Simulation summary

Ti5ZnIn4 (P4/mmm)
functional: r2SCAN meta-GGA
small-sphere absorption in water over the 400–700 nm range: 17 μm²/μm³
small-sphere absorption in water over the 700–1350 nm range: 5.9 μm²/μm³

D0c Pt3Al
functional: r2SCAN meta-GGA
ε_2^inter(3 eV): 16
ε_2^inter(5 eV): 6.8